DFT results

According to PBEsol, plutonium germanide (PuGe) [Pnma] has a maximum distance from Pu to its first-shell neighbors of 3.376 Å.